{"compound": "CaSn2Te3", "space_group": "P-3m1", "system": "+2% biaxial strain in the (0001) plane", "method": "DFT (r2SCAN)", "directional harmonic mean hole mass ⟨1/mh*⟩⁻¹ [m_e]": 0.142, "strain energy Es [meV atom⁻¹]": 5.115, "half-trace of the in-plane stress tensor (compression negative) [GPa]": 1.238}
{"compound": "Mo₂VSi₃C₆", "space_group": "P3m1", "method": "hybrid DFT (HSE06)", "density of electronic states g(E) within roughly 0.4 eV on either side of the Fermi level [states/eV per atom]": 0.200}
{"compound": "Ag₃Pt₄Rh", "space_group": "P3m1", "method": "MACE-MPA-0 (machine-learned potential)", "C44 [GPa]": 25.02, "Poisson's ratio (Hill)": 0.383, "aggregate compressional wave velocity VP [km s⁻¹]": 3.664, "polycrystalline transverse sound velocity [km s⁻¹]": 1.599, "ΘD (elastic) [K]": 212.0}
{"compound": "Ag₅ZrMg₄", "space_group": "P4/mmm", "method": "DFT-LDA", "volume per atom [Å3/atom]": 17.2}
{"compound": "Ag₂SiTe₃", "space_group": "Cm", "system": "[100], [010] shear strain component = +6.75%", "method": "hybrid DFT (HSE06)", "calculated band gap [eV]": 0.00}
{"compound": "MgAu₂Gd", "space_group": "Fm3̄m", "system": "cell parameters taken from GdAu₂Li", "method": "PET-OMat-S (machine-learned potential)", "bulk modulus K [GPa]": 83}
{"compound": "Co5Cu7", "space_group": "Cmmm", "method": "HSE12s", "magnetic moment [Bohr magnetons per atom]": 0.89}
{"compound": "MnFe5CoGe", "space_group": "P2/m", "system": "+2% biaxial strain in the (100) plane", "method": "DFT (r2SCAN)", "magnetic moment [Bohr magnetons per atom]": 2.24}
{"compound": "CrMn2Pd", "space_group": "Fm-3m", "method": "MS-B86bl", "magnetic moment [Bohr magnetons per atom]": 3.14}
{"compound": "TaInCd₂O₆", "space_group": "R3", "method": "PET-OMat-S (machine-learned potential)", "volume per atom [Å3/atom]": 13.0}
{"compound": "CaSr₅O₆", "space_group": "C2/m", "method": "r²SCAN+D4", "remark": "doubtful: it includes the strain energy of another functional's geometry", "E_f [eV/atom]": -3.07}
{"compound": "Y4Sb3Se", "space_group": "Pmm2", "method": "PET-OMat-S (machine-learned potential)", "E_f [eV/atom]": -1.26}
{"compound": "CoTa₇", "space_group": "Pm3̄", "method": "DFT (PBEsol)", "density of electronic states g(E) within roughly 0.2 eV on either side of the Fermi level [states/eV per atom]": 1.003, "polycrystalline shear modulus in the Voigt-Reuss-Hill approximation [GPa]": 78.54, "Hill Young's modulus EH [GPa]": 210.0, "C11 [GPa]": 349.9, "C12 [GPa]": 147.0, "C44 [GPa]": 66.12}
{"compound": "AlLiMg₂Se₄", "space_group": "I4̄2m", "method": "DFT (PBEsol)", "volume per atom [Å3/atom]": 24.6}
{"compound": "WTaZr", "space_group": "Imma", "method": "PET-OMAD-S (machine-learned potential)", "volume per atom [Å3/atom]": 18.9}
{"compound": "W₃Ta₂N₅", "space_group": "Amm2", "method": "vdW-DF-cx", "remark": "doubtful: it includes the strain energy of another functional's geometry", "E_f [eV/atom]": -0.93}
{"compound": "Pd₃Au₄FeMn", "space_group": "P1̄", "system": "ordering with P1̄ symmetry, 100% of pairs unlike", "method": "DFT (PBEsol)", "magnetic moment [Bohr magnetons per atom]": 0.85}
{"compound": "Sc3Y2Ga2N7", "space_group": "R3m", "system": "on the lattice of Sc3In2Ga2N7", "method": "hybrid DFT (HSE06)", "calculated minimum direct band gap [eV]": 1.996}
{"compound": "C5H12S4", "space_group": "I-4", "method": "hybrid DFT (HSE06)", "calculated band gap [eV]": 5.58}
{"compound": "C49-TiSi₂", "method": "DFT (r2SCAN)", "density of electronic states g(E) within roughly 0.2 eV on either side of the Fermi level [states/eV per atom]": 0.247}
{"compound": "InTi₄O₃", "space_group": "P6₃/mmc", "method": "AM05", "remark": "doubtful: it includes the strain energy of another functional's geometry", "E_f [eV/atom]": -1.93}
{"compound": "C₂₆H₂₆Br₂N₂O₃", "space_group": "P1̄", "method": "HISS+SOC", "remark": "doubtful", "directional harmonic mean hole mass ⟨1/mh*⟩⁻¹ [m_e]": 2.079}
{"compound": "ScRuBi₂O₆", "space_group": "P4/mmm", "method": "DFT (r2SCAN)", "magnetic moment [Bohr magnetons per atom]": 0.13}
{"compound": "Al₂CuPt", "space_group": "Cmme", "method": "DFT (r2SCAN)", "ρ [g/cm^3]": 9.444, "mean nearest-neighbor separation [Å]": 2.580, "lattice parameter along the a axis [Å]": 5.418, "unit cell dimension b [Å]": 7.663, "unit-cell edge length c [Å]": 5.296, "mean bond length between the Pt site and its 14 nearest neighbours [Å]": 2.820}
{"compound": "Al₂La₆NO", "space_group": "Fm3̄m", "system": "under biaxial strain of -3% in the (110) plane", "method": "PBEsol+D3(BJ)", "remark": "doubtful", "density of electronic states g(E) within roughly 0.2 eV on either side of the Fermi level [states/eV per atom]": 0.460}
{"compound": "ordered Hg₀.₂Zn₀.₈S₀.₆Se₀.₄", "space_group": "Imm2", "system": "under biaxial strain of -1.2% in the (100) plane", "method": "DFT (r2SCAN)", "calculated minimum direct band gap [eV]": 1.459}
{"compound": "ordered Hf₀.₅ZrTi₀.₅N", "space_group": "Amm2", "method": "mBEEF", "calculated band gap [eV]": 0.00}
{"compound": "Y6CuAuAl4", "space_group": "I4/mmm", "method": "HSEsol", "calculated band gap [eV]": 0.00}
{"compound": "Ni₂Y₇TeSe", "space_group": "Imm2", "method": "hybrid DFT (HSE06)", "calculated band gap [eV]": 0.00}
{"compound": "Zn4Pd2GaAl", "space_group": "P-6m2", "method": "PET-OMat-S (machine-learned potential)", "polycrystalline shear modulus in the Voigt-Reuss-Hill approximation [GPa]": 39.82, "Hill Young's modulus EH [GPa]": 105.8, "C11 [GPa]": 180.0, "C12 [GPa]": 90.24, "C13 [GPa]": 53.17, "C33 [GPa]": 173.5}
{"compound": "In₂AgBa₂O₆", "space_group": "C2/m", "method": "DFT (r2SCAN)", "E_f [eV/atom]": -1.82}
{"compound": "C₄H₆O₂", "space_group": "P2₁/c", "system": "pressurized to 1.5 GPa", "method": "HSE06+D3", "calculated minimum direct band gap [eV]": 6.817, "directional harmonic mean hole mass ⟨1/mh*⟩⁻¹ [m_e]": 3.731}